First-principles data

- monoclinic Al₄CrO₅(OH)₅ (Cm): r2SCAN+rVV10, at 0 K, by one route Ps 37.3 μC/cm2